Relaxed structures from a DFT study of interstitial O at the C core of the Lomer edge dislocation in SiC (F-43m)

They can include metastable forms and reference structures, such as a clean host or a free molecule. Learned potentials proposed many of the starting structures, and made any amorphous part.

The defect in the dipole's cell (C280OSi280, charge -2), relaxed in r2SCAN:
561
Lattice="15.3561 -15.482 -1.5404 15.3562 15.482 1.5401 0 0 12.3218" pbc="T T T"
Si 15.32 -13.82 0.001
C 13.918 -12.656 0
C 16.973 -12.725 0.001
Si 15.751 -9.397 0.001
Si 18.833 -9.439 0.001
Si 12.738 -9.324 -0.001
Si 9.73 -9.213 0
C 20.435 -8.353 0.001
C 14.277 -8.269 0
C 17.316 -8.306 0.001
C 8.189 -8.198 0
C 11.271 -8.212 0
Si 6.654 -5.163 0
Si 9.73 -5.162 0
Si 12.738 -5.071 0
Si 15.735 -4.986 0.001
Si 18.825 -4.946 0.001
Si 21.986 -4.878 -0.011
Si 25.162 -4.921 0.016
C 8.191 -4.178 0
C 5.184 -4.06 0
C 11.199 -4.06 0
C 14.166 -3.908 0
C 17.216 -3.859 -0.001
C 20.346 -3.787 -0.005
C 26.784 -3.808 0.003
C 23.615 -3.743 0.007
Si 7.042 -1.038 0
Si 9.339 -1.038 0
Si 4.186 -0.674 0
Si 12.193 -0.672 0
Si 1.137 -0.581 0
Si 15.229 -0.572 0.001
Si 18.305 -0.49 0.008
Si 28.749 -0.517 0
Si 25.552 -0.386 -0.006
Si 21.383 -0.253 0.051
C 15.071 -14.907 1.54
Si 14.076 -11.568 1.54
Si 17.128 -11.631 1.541
C 18.763 -10.561 1.542
C 15.666 -10.492 1.541
C 12.676 -10.381 1.539
Si 8.191 -7.186 1.54
Si 11.276 -7.19 1.54
Si 14.291 -7.198 1.541
Si 17.33 -7.194 1.541
Si 20.44 -7.202 1.54
Si 23.546 -7.213 1.541
C 6.644 -6.178 1.541
C 9.737 -6.179 1.54
C 12.78 -6.121 1.54
C 15.79 -6.085 1.541
C 18.87 -6.075 1.541
C 21.995 -6.032 1.537
Si 8.192 -3.174 1.54
Si 5.255 -3.016 1.54
Si 11.13 -3.016 1.54
Si 14.044 -2.822 1.541
Si 17.093 -2.759 1.541
Si 20.247 -2.664 1.536
Si 26.843 -2.676 1.538
Si 23.551 -2.536 1.518
C 6.775 -2.049 1.54
C 9.606 -2.05 1.54
C 3.935 -1.758 1.54
C 12.446 -1.757 1.539
C 15.46 -1.666 1.539
C 18.547 -1.602 1.537
C 28.538 -1.613 1.539
C 21.744 -1.463 1.52
C 25.328 -1.487 1.537
Si 6.242 1.439 1.541
Si 10.14 1.435 1.539
Si 3.055 1.6 1.541
Si 13.32 1.598 1.54
Si 16.397 1.667 1.544
Si 27.651 1.753 1.539
Si 22.24 2.091 1.544
Si 24.823 2.069 1.533
C 8.182 2.41 1.54
C 4.783 2.655 1.542
C 11.589 2.659 1.538
C 14.749 2.765 1.539
C 17.786 2.852 1.549
C 26.38 3.036 1.537
C 20.687 3.056 1.547
C 23.541 3.317 1.54
Si 6.625 5.948 1.541
Si 9.754 5.943 1.54
Si 12.901 6.036 1.54
Si 15.977 6.086 1.541
Si 18.99 6.163 1.542
Si 22.002 6.271 1.541
C 8.191 7.108 1.541
C 11.303 7.123 1.542
C 14.417 7.178 1.54
C 17.453 7.219 1.541
C 20.461 7.273 1.541
Si 19.003 10.408 1.541
Si 12.933 10.52 1.544
Si 16.011 10.489 1.541
C 14.534 11.619 1.54
C 17.577 11.575 1.54
Si 19.394 1.789 1.561
Si 15.318 -13.821 3.081
C 13.917 -12.656 3.081
C 16.972 -12.726 3.081
Si 15.751 -9.397 3.081
Si 18.833 -9.438 3.081
Si 12.739 -9.324 3.081
Si 9.73 -9.212 3.081
C 20.434 -8.35 3.081
C 14.277 -8.269 3.081
C 17.316 -8.305 3.082
C 8.19 -8.198 3.081
C 11.271 -8.212 3.081
Si 6.652 -5.163 3.081
Si 9.73 -5.162 3.08
Si 12.739 -5.071 3.081
Si 15.735 -4.986 3.081
Si 18.822 -4.943 3.081
Si 21.965 -4.873 3.077
Si 25.122 -4.88 3.08
C 8.19 -4.178 3.08
C 5.182 -4.06 3.081
C 11.199 -4.06 3.08
C 14.167 -3.908 3.081
C 17.217 -3.86 3.081
C 20.34 -3.788 3.078
C 26.752 -3.793 3.08
C 23.543 -3.686 3.073
Si 7.042 -1.038 3.08
Si 9.341 -1.038 3.08
Si 4.183 -0.675 3.081
Si 12.199 -0.673 3.08
Si 1.131 -0.582 3.081
Si 15.246 -0.575 3.08
Si 18.344 -0.506 3.082
Si 28.737 -0.518 3.08
Si 21.537 -0.362 3.078
Si 25.537 -0.371 3.079
C 5.901 0.377 3.081
C 10.48 0.377 3.079
C 2.803 0.515 3.081
C 13.577 0.517 3.078
C 16.662 0.581 3.08
C 19.751 0.683 3.081
C 27.329 0.669 3.08
C 22.719 1.069 3.08
C 24.358 1.062 3.08
Si 8.185 3.58 3.08
Si 4.911 3.763 3.082
Si 11.462 3.764 3.079
Si 14.598 3.855 3.081
Si 17.64 3.93 3.086
Si 20.602 4.104 3.085
Si 26.477 4.091 3.078
Si 23.542 4.282 3.081
C 6.597 4.785 3.081
C 9.776 4.783 3.08
C 12.967 4.923 3.08
C 16.057 5.001 3.083
C 19.048 5.112 3.083
C 22.013 5.268 3.082
C 25.074 5.264 3.08
Si 11.304 8.265 3.086
Si 14.408 8.286 3.082
Si 17.445 8.285 3.081
Si 20.461 8.294 3.081
C 9.761 9.427 3.092
C 12.873 9.4 3.084
C 15.948 9.399 3.081
C 18.957 9.363 3.081
Si 14.644 12.721 3.08
Si 17.697 12.66 3.08
C 16.274 13.812 3.08
C 15.071 -14.907 4.621
Si 14.077 -11.568 4.621
Si 17.128 -11.631 4.621
C 18.763 -10.56 4.622
C 15.666 -10.492 4.621
C 12.676 -10.381 4.622
Si 8.19 -7.185 4.621
Si 11.276 -7.189 4.621
Si 14.291 -7.198 4.621
Si 17.33 -7.193 4.622
Si 20.437 -7.201 4.622
Si 23.541 -7.207 4.621
C 6.643 -6.178 4.621
C 9.737 -6.179 4.621
C 12.78 -6.121 4.621
C 15.79 -6.084 4.622
C 18.869 -6.073 4.622
C 21.99 -6.031 4.621
Si 8.192 -3.174 4.621
Si 5.254 -3.016 4.621
Si 11.131 -3.016 4.62
Si 14.046 -2.822 4.621
Si 17.097 -2.76 4.622
Si 20.25 -2.669 4.622
Si 26.833 -2.67 4.62
Si 23.538 -2.54 4.622
C 6.775 -2.049 4.62
C 9.607 -2.05 4.62
C 3.933 -1.758 4.621
C 12.448 -1.758 4.62
C 15.465 -1.668 4.621
C 18.556 -1.608 4.622
C 28.533 -1.613 4.621
C 21.764 -1.477 4.622
C 25.319 -1.482 4.621
Si 6.241 1.439 4.621
Si 10.143 1.435 4.62
Si 3.054 1.599 4.621
Si 13.325 1.596 4.619
Si 16.41 1.66 4.62
Si 19.426 1.758 4.621
Si 27.65 1.753 4.621
Si 22.247 2.082 4.622
Si 24.828 2.078 4.621
C 8.181 2.41 4.62
C 4.782 2.655 4.622
C 11.592 2.657 4.618
C 14.756 2.762 4.619
C 17.804 2.838 4.62
C 20.694 3.049 4.622
C 26.384 3.041 4.62
C 23.541 3.317 4.621
Si 6.623 5.949 4.621
Si 9.751 5.945 4.621
Si 12.9 6.037 4.621
Si 15.976 6.088 4.621
Si 18.989 6.165 4.621
Si 22.003 6.273 4.621
C 8.187 7.111 4.621
C 11.3 7.124 4.623
C 14.414 7.179 4.621
C 17.452 7.22 4.621
C 20.462 7.274 4.621
Si 18.999 10.409 4.621
Si 12.913 10.53 4.62
Si 16.002 10.492 4.62
C 14.52 11.621 4.62
C 17.571 11.575 4.621
Si 15.32 -13.82 6.16
C 13.918 -12.656 6.161
C 16.973 -12.725 6.161
Si 15.751 -9.397 6.162
Si 18.833 -9.439 6.162
Si 12.738 -9.324 6.162
Si 9.73 -9.212 6.162
C 20.434 -8.351 6.162
C 14.277 -8.269 6.161
C 17.316 -8.306 6.162
C 8.188 -8.198 6.161
C 11.271 -8.212 6.161
Si 6.652 -5.163 6.161
Si 9.73 -5.162 6.161
Si 12.739 -5.071 6.161
Si 15.735 -4.986 6.162
Si 18.822 -4.943 6.163
Si 21.965 -4.873 6.166
Si 25.122 -4.881 6.161
C 8.19 -4.178 6.161
C 5.181 -4.06 6.161
C 11.199 -4.06 6.161
C 14.167 -3.908 6.161
C 17.218 -3.86 6.163
C 20.34 -3.788 6.165
C 26.752 -3.793 6.16
C 23.544 -3.686 6.169
Si 7.042 -1.037 6.161
Si 9.341 -1.038 6.16
Si 4.183 -0.675 6.161
Si 12.199 -0.673 6.16
Si 1.131 -0.582 6.161
Si 15.246 -0.576 6.161
Si 18.344 -0.507 6.161
Si 28.737 -0.518 6.161
Si 21.538 -0.362 6.165
Si 25.537 -0.371 6.163
C 5.901 0.377 6.161
C 10.48 0.377 6.159
C 2.803 0.515 6.162
C 13.577 0.517 6.159
C 16.662 0.58 6.161
C 19.751 0.683 6.161
C 27.329 0.669 6.161
C 22.719 1.069 6.163
C 24.358 1.062 6.162
Si 8.184 3.58 6.16
Si 4.911 3.763 6.162
Si 11.462 3.763 6.158
Si 14.598 3.854 6.158
Si 17.641 3.929 6.155
Si 20.602 4.104 6.158
Si 26.477 4.091 6.163
Si 23.542 4.282 6.162
C 6.596 4.785 6.161
C 9.776 4.782 6.159
C 12.967 4.921 6.158
C 16.057 5 6.157
C 19.048 5.112 6.159
C 22.013 5.268 6.161
C 25.074 5.264 6.161
Si 11.293 8.276 6.16
Si 14.403 8.289 6.16
Si 17.442 8.286 6.161
Si 20.46 8.294 6.161
C 9.742 9.448 6.16
C 12.864 9.407 6.16
C 15.944 9.4 6.161
C 18.955 9.363 6.161
Si 14.638 12.722 6.161
Si 17.694 12.66 6.161
C 16.271 13.812 6.161
C 15.077 -14.906 7.701
Si 14.076 -11.568 7.702
Si 17.128 -11.631 7.702
C 18.763 -10.561 7.702
C 15.666 -10.492 7.702
C 12.675 -10.382 7.702
Si 8.19 -7.186 7.701
Si 11.276 -7.189 7.701
Si 14.291 -7.198 7.702
Si 17.33 -7.193 7.702
Si 20.44 -7.202 7.703
Si 23.547 -7.213 7.7
C 6.643 -6.179 7.701
C 9.737 -6.179 7.701
C 12.78 -6.121 7.701
C 15.79 -6.084 7.702
C 18.87 -6.075 7.703
C 21.996 -6.032 7.705
Si 8.192 -3.174 7.701
Si 5.255 -3.016 7.701
Si 11.13 -3.016 7.701
Si 14.044 -2.822 7.702
Si 17.093 -2.759 7.703
Si 20.248 -2.665 7.709
Si 26.844 -2.677 7.703
Si 23.552 -2.536 7.724
C 6.775 -2.049 7.701
C 9.606 -2.05 7.701
C 3.935 -1.758 7.701
C 12.446 -1.757 7.701
C 15.46 -1.667 7.702
C 18.548 -1.603 7.706
C 28.538 -1.613 7.702
C 21.744 -1.463 7.724
C 25.328 -1.487 7.705
Si 6.242 1.439 7.701
Si 10.14 1.435 7.699
Si 3.055 1.6 7.701
Si 13.32 1.598 7.699
Si 16.398 1.666 7.697
Si 19.395 1.789 7.682
Si 27.651 1.753 7.702
Si 22.241 2.091 7.699
Si 24.823 2.069 7.708
C 8.181 2.41 7.7
C 4.782 2.655 7.702
C 11.589 2.658 7.698
C 14.749 2.764 7.698
C 17.787 2.851 7.692
C 26.38 3.036 7.704
C 20.687 3.056 7.696
C 23.542 3.317 7.703
Si 6.623 5.949 7.701
Si 9.751 5.945 7.699
Si 12.9 6.037 7.697
Si 15.976 6.087 7.698
Si 18.989 6.163 7.7
Si 22.001 6.272 7.701
C 8.188 7.11 7.699
C 11.301 7.124 7.695
C 14.415 7.178 7.698
C 17.452 7.219 7.7
C 20.461 7.273 7.701
Si 18.999 10.409 7.701
Si 12.913 10.53 7.7
Si 16.002 10.492 7.701
C 14.52 11.621 7.701
C 17.571 11.575 7.701
Si 15.32 -13.82 9.241
C 13.917 -12.656 9.242
C 16.973 -12.725 9.242
Si 15.751 -9.397 9.242
Si 18.833 -9.44 9.242
Si 12.738 -9.324 9.241
Si 9.729 -9.212 9.241
C 20.435 -8.353 9.242
C 14.277 -8.269 9.242
C 17.316 -8.306 9.242
C 8.188 -8.199 9.241
C 11.271 -8.212 9.241
Si 6.653 -5.163 9.241
Si 9.73 -5.163 9.241
Si 12.738 -5.071 9.241
Si 15.735 -4.986 9.242
Si 18.825 -4.946 9.243
Si 25.163 -4.922 9.224
C 8.191 -4.179 9.241
C 5.184 -4.06 9.242
C 11.199 -4.06 9.241
C 14.166 -3.908 9.242
C 17.217 -3.859 9.244
C 20.347 -3.787 9.248
C 26.785 -3.808 9.237
C 23.617 -3.745 9.234
Si 7.042 -1.038 9.241
Si 9.339 -1.038 9.241
Si 4.186 -0.674 9.241
Si 12.193 -0.672 9.241
Si 1.138 -0.581 9.241
Si 15.229 -0.572 9.241
Si 18.305 -0.491 9.236
Si 28.75 -0.517 9.24
Si 25.552 -0.385 9.248
Si 21.383 -0.254 9.193
C 5.902 0.378 9.242
C 10.476 0.378 9.24
C 2.806 0.516 9.242
C 13.568 0.519 9.239
C 16.639 0.589 9.239
C 19.679 0.736 9.216
C 27.335 0.667 9.242
C 24.341 1.039 9.246
C 22.685 1.075 9.243
Si 8.185 3.58 9.24
Si 4.911 3.763 9.242
Si 11.461 3.764 9.238
Si 14.595 3.856 9.239
Si 17.637 3.931 9.238
Si 20.598 4.103 9.24
Si 26.474 4.089 9.243
Si 23.54 4.282 9.243
C 6.597 4.785 9.241
C 9.776 4.783 9.239
C 12.965 4.923 9.238
C 16.055 5.001 9.238
C 19.045 5.112 9.24
C 22.01 5.267 9.242
C 25.072 5.264 9.242
Si 11.304 8.265 9.234
Si 14.408 8.285 9.238
Si 17.445 8.284 9.24
Si 20.46 8.293 9.241
C 9.762 9.426 9.229
C 12.873 9.4 9.236
C 15.948 9.398 9.24
C 18.957 9.362 9.241
Si 14.644 12.721 9.241
Si 17.697 12.66 9.241
C 16.274 13.812 9.242
Si 21.987 -4.878 9.253
C 15.077 -14.906 10.782
Si 14.076 -11.568 10.782
Si 17.128 -11.631 10.782
C 18.763 -10.561 10.783
C 15.666 -10.492 10.782
C 12.675 -10.382 10.781
Si 8.191 -7.186 10.782
Si 11.276 -7.19 10.781
Si 14.291 -7.198 10.782
Si 17.331 -7.194 10.783
Si 20.44 -7.206 10.783
C 6.644 -6.179 10.782
C 9.737 -6.179 10.781
C 12.78 -6.121 10.782
C 15.79 -6.085 10.782
C 18.872 -6.076 10.783
C 21.999 -6.041 10.782
Si 8.192 -3.175 10.781
Si 5.258 -3.017 10.782
Si 11.127 -3.016 10.781
Si 14.034 -2.822 10.782
Si 17.066 -2.755 10.783
Si 20.154 -2.664 10.783
Si 23.885 -2.688 10.782
Si 26.94 -2.687 10.781
C 6.777 -2.049 10.781
C 9.605 -2.05 10.781
C 3.941 -1.757 10.782
C 12.44 -1.757 10.781
C 15.444 -1.663 10.782
C 18.501 -1.586 10.782
C 28.586 -1.615 10.781
O 22.83 -1.458 10.78
C 25.473 -1.529 10.782
C 21.395 -1.254 10.783
Si 6.242 1.439 10.782
Si 10.139 1.436 10.78
Si 3.055 1.6 10.782
Si 13.316 1.599 10.78
Si 16.391 1.669 10.781
Si 19.389 1.79 10.783
Si 27.649 1.752 10.781
Si 22.234 2.089 10.783
Si 24.813 2.065 10.782
C 8.181 2.41 10.781
C 4.783 2.655 10.783
C 11.587 2.659 10.779
C 14.745 2.766 10.78
C 17.782 2.851 10.781
C 26.375 3.032 10.781
C 20.682 3.055 10.783
C 23.536 3.317 10.782
Si 6.625 5.948 10.781
Si 9.754 5.944 10.78
Si 12.901 6.036 10.779
Si 15.977 6.086 10.78
Si 18.989 6.162 10.782
Si 22.001 6.271 10.782
C 8.191 7.108 10.78
C 11.303 7.123 10.778
C 14.416 7.178 10.779
C 17.453 7.218 10.781
C 20.46 7.273 10.782
Si 19.003 10.408 10.781
Si 12.933 10.52 10.776
Si 16.011 10.489 10.78
C 14.534 11.619 10.781
C 17.577 11.575 10.781
C 5.902 0.378 12.322
C 10.476 0.378 12.32
C 2.806 0.516 12.323
C 13.568 0.52 12.32
C 16.639 0.589 12.323
C 19.678 0.736 12.349
C 27.335 0.667 12.321
C 24.341 1.039 12.319
C 22.685 1.076 12.322
Si 8.185 3.58 12.322
Si 4.911 3.763 12.323
Si 11.461 3.764 12.32
Si 14.595 3.856 12.321
Si 17.637 3.931 12.325
Si 20.598 4.103 12.325
Si 26.474 4.089 12.32
Si 23.54 4.282 12.321
C 6.597 4.784 12.322
C 9.776 4.783 12.321
C 12.966 4.924 12.32
C 16.055 5.001 12.322
C 19.045 5.112 12.323
C 22.01 5.267 12.323
C 25.072 5.264 12.321
Si 8.196 8.266 12.322
Si 11.307 8.264 12.321
Si 14.411 8.284 12.321
Si 17.446 8.284 12.322
Si 20.461 8.293 12.322
C 9.766 9.426 12.322
C 12.877 9.4 12.321
C 15.95 9.398 12.321
C 18.958 9.362 12.322
Si 14.674 12.719 12.321
Si 17.707 12.66 12.322
C 16.291 13.813 12.322
